DFT results

* hydroxylated (101) face of α-cristobalite SiO2 with 4.9 OH nm⁻² present as single silanols, band of the Si-O stretch of OH bonded to Hf and Si (mixed with the torsion of OH bonded to Si; 2 modes per cell) at the reacting site before the step Hf-O-H* + ZrCl4 → Hf-O-ZrCl3* + HCl (earlier: HfCl4 binds at O-H and loses Cl as HCl, then H2O replaces the grafted group's Cl with OH, releasing HCl (three times)), 1.6 nm² cell: rev-vdW-DF2 mean length of the stretching bonds 1.682 Å